Within r2SCAN+rVV10, (CH4)(S8) [P2] is found to have a volume of 20.2 A^3/atom. Within r2SCAN, a (11-2)-oriented VReSi4 surface [C2/m, #12] is found to have a surface energy per unit area of 2.07 J m-2. Within r2SCAN, Cu15TaNb4S20 [P-42m, #111] is found to have a volume of 20.6 A^3/atom. Li2VF6 [R-3] was studied in r2SCAN+rVV10, where its bulk modulus B equals 41 GPa. Within the study of a defect (r2SCAN, against HSE06's band edges), the H interstitial (H_{i}) in NaCuZnTe2 [P3m1, #156] is found to have a defect formation energy E_f (E_F at midgap, most favorable chemical potentials) of 1.61 eV. Within r2SCAN+rVV10, CsLiSn2 [P-1, #2] is found to have a shear modulus of elasticity of 8 GPa and a Young's modulus E of 20 GPa. a (11-1)-oriented InGa3Ge2S2 surface [C2, #5] was studied in r2SCAN, where its surface energy per unit area equals 0.61 J m-2. Within r2SCAN, ScIr3Ga2 [Cmmm] is found to have a net magnetization of 0.00 Bohr magnetons per atom. Within r2SCAN, a (01-1)-oriented Sr2La2Mg2TaSbO12 surface [P1, #1] is found to have a surface energy per unit area of 1.44 J m-2. Within r2SCAN, the (310) surface of Ga6Ge2BiAs3 [Cm] is found to have a surface energy per unit area of 0.49 J m-2. Within HSE06, AgCuMgSiTe4 [Pc, #7] (carriers: holes) is found to have a hole mass m_h along the lowest-mass direction with the HSE06 hybrid functional of 0.33 m₀, a HSE06-calculated hole mass m_h along the highest-mass direction of 0.99 m₀, an assured DOS mass m_d* for holes from HSE06 of 0.50 m₀, a N_v*K* for holes (HSE06) of 0.9, an assured hole complexity factor calculated with the HSE06 hybrid functional of 0.9 and a smallest HSE06 direct gap between the top two valence bands near the band edge of 0.04 eV. Within r2SCAN, Hf5Ti2N8 [C2/m, #12] is found to have an E_f of -1.92 eV/atom. Within r2SCAN, Ag2BiCu4O8 [C2/m, #12] is found to have an E_f of -0.62 eV/atom. Within evGW0, Y4Al4O11 [P1, #1] is found to have a theoretical electronic band gap of 3.73 eV. La3CoSi3I [R3m, #160] was studied in r2SCAN, where its volume equals 24.9 A^3/atom. Mg2SnP2Te [I-4m2, #119] was studied in r2SCAN+rVV10, where its bulk modulus B equals 55 GPa. Ni7Si [Fm-3m, #225] was studied in r2SCAN, where its maximum local magnetic moment equals 0.87 μ_B, its saturation magnetization equals 0.51 T, its abs(P(E_F)) equals 64 % and its energy of the lowest non-ferromagnetic order relative to the ferromagnetic state equals 32 meV per magnetic atom. Within r2SCAN, Pd4B [Fdd2] is found to have a shear modulus of elasticity of 47 GPa and a Young's modulus E of 130 GPa. Within B3LYP, Cu16SnSi7O24 [P1, #1] is found to have a theoretical energy gap including spin-orbit interaction of 2.48 eV, a calculated density of 4.31 g/cc and a signed distance to the hull of all other phases (positive above) of 140 meV/atom. Within r2SCAN, trirutile LiTaWO6 is found to have a bulk modulus B of 122 GPa. Within DD-r2SCANH, calcium ferrite-type CaAl2O4 is found to have a theoretical electronic band gap of 8.44 eV. Sr2BiI [R-3m, #166] was studied in HSE06 with spin-orbit coupling where it matters, averaged at 300 K, over all directions, where its ⟨m_h*⟩ (HSE06) equals 0.40 m₀. a (310)-oriented orthorhombic silicon disulfide surface was studied in r2SCAN+rVV10, where its surface energy per unit area equals 0.12 J m-2. strontium orthoborate [R-3c, #167] was studied in PBEsol, where its shear modulus of elasticity equals 18 GPa and its Young's modulus E equals 50 GPa.